Calculated properties

## MgZr2Al (space group P4/mmm)
r2SCAN results
density of states N(E) averaged over approximately E_F ± 0.2 eV: 0.671 states/eV per atom
mean Fermi speed: 3.505 10⁵ m/s
Voigt–Reuss–Hill shear modulus: 41.73 GPa
polycrystalline Young's modulus (Hill): 106.8 GPa
elastic tensor component C11: 120.0 GPa
elastic tensor component C12: 79.25 GPa

## ScZn3 (space group P6_3/mmc)
LDA results
density of states N(E) averaged over approximately E_F ± 0.2 eV: 0.506 states/eV per atom

## HfCuSn (space group F-43m)
SCAN results
density of states N(E) averaged over approximately E_F ± 0.2 eV: 0.459 states/eV per atom
mean Fermi speed: 6.103 10⁵ m/s

## ZnCuTeF (space group P4/nmm)
HSE06 results
density of states N(E) averaged over approximately E_F ± 0.2 eV: 0.203 states/eV per atom

## Sr2CuAl (space group R3m)
r2SCAN results
density of states N(E) averaged over approximately E_F ± 0.2 eV: 0.849 states/eV per atom
mean Fermi speed: 3.470 10⁵ m/s

## ZrHfGa6 (space group P4/mmm)
r2SCAN results
remark: doubtful
density of states N(E) averaged over approximately E_F ± 0.2 eV: 0.453 states/eV per atom

## Nb5Mo3 (space group P4/mmm)
vdW-DF3-opt1 results
density of states N(E) averaged over approximately E_F ± 0.2 eV: 0.773 states/eV per atom

## W2Nb2CN3 (space group Amm2)
HISS results
density of states N(E) averaged over approximately E_F ± 0.2 eV: 0.197 states/eV per atom

## RuCuZn2 (space group Fm-3m)
HSE06 results
density of states N(E) averaged over approximately E_F ± 0.2 eV: 0.207 states/eV per atom
mean Fermi speed: 8.420 10⁵ m/s
Voigt–Reuss–Hill shear modulus: 62.56 GPa
polycrystalline Young's modulus (Hill): 165.7 GPa
elastic tensor component C11: 197.7 GPa
elastic tensor component C12: 136.9 GPa

## Pb3SnO (space group Pm-3m)
rMS-RPBEl results
density of states N(E) averaged over approximately E_F ± 0.2 eV: 0.257 states/eV per atom

## MoP (space group Cmcm), on the lattice of CrP
rev-vdW-DF2 results
density of states N(E) averaged over approximately E_F ± 0.2 eV: 0.468 states/eV per atom
mean Fermi speed: 5.940 10⁵ m/s

## Ir2TiAl4 (space group R-3m)
LDA results
density of states N(E) averaged over approximately E_F ± 0.2 eV: 0.352 states/eV per atom

## BaLaCu2Zn2 (space group P-3m1)
HSE06 results
density of states N(E) averaged over approximately E_F ± 0.2 eV: 0.534 states/eV per atom

## SrRhSi (space group P4/nmm), on the lattice of SrCoSi
r2SCAN+rVV10 results
density of states N(E) averaged over approximately E_F ± 0.2 eV: 0.431 states/eV per atom

## SrPt2Zn3 (space group P6/mmm), +3.38% shear strain between [11-20] and [1-100]
LDA results
density of states N(E) averaged over approximately E_F ± 0.2 eV: 0.353 states/eV per atom

## YCo3B2 (space group P6/mmm), at 20 GPa
r2SCAN results
density of states N(E) averaged over approximately E_F ± 0.2 eV: 0.476 states/eV per atom

## Co2ZrGe2 (space group I4/mmm), -1.6% biaxial strain in the (110) plane
HSE03 results
density of states N(E) averaged over approximately E_F ± 0.2 eV: 0.350 states/eV per atom
strain energy: 9.000 meV/atom
average in-plane normal stress (+ tensile, − compressive): -6.501 GPa

## 1T-TaSe2, +1.6% uniaxial strain along [11-20], other dimensions held
r2SCAN+D3(BJ) results
density of states N(E) averaged over approximately E_F ± 0.2 eV: 0.543 states/eV per atom
mean Fermi speed: 5.037 10⁵ m/s
strain energy: 2.606 meV/atom
uniaxial normal stress (compression negative): 2.182 GPa

## Ag2PbTe3 (space group Imm2)
PBEsol+D3(BJ) results
density of states N(E) averaged over approximately E_F ± 0.2 eV: 0.384 states/eV per atom

## Cu2PSe4 (space group I-42m)
PBEsol results
density of states N(E) averaged over approximately E_F ± 0.2 eV: 0.764 states/eV per atom
Voigt–Reuss–Hill shear modulus: 13.75 GPa
polycrystalline Young's modulus (Hill): 36.93 GPa
elastic tensor component C11: 45.41 GPa
elastic tensor component C12: 29.96 GPa
elastic tensor component C13: 39.01 GPa

## RuCuGa2 (space group P4/mmm), on the lattice of RuIrGa2
HSEsol+SOC results
density of states N(E) averaged over approximately E_F ± 0.2 eV: 0.322 states/eV per atom
mean Fermi speed: 7.693 10⁵ m/s

## TaRu2Pt (space group I-4m2)
LDA results
density of states N(E) averaged over approximately E_F ± 0.2 eV: 0.646 states/eV per atom
mean Fermi speed: 4.052 10⁵ m/s

## BaLuPd2P2 (space group P-3m1)
LDA results
density of states N(E) averaged over approximately E_F ± 0.2 eV: 0.277 states/eV per atom

## Mg2Zn3Al (space group R-3m), +1.6% biaxial strain in the (0001) plane
PBEsol results
density of states N(E) averaged over approximately E_F ± 0.2 eV: 0.334 states/eV per atom
strain energy: 3.259 meV/atom
average in-plane normal stress (+ tensile, − compressive): 1.667 GPa